Simulation summary

Sr4Mg3NiF16 in Cm | PBE+U | volume: 13.9 Å³/atom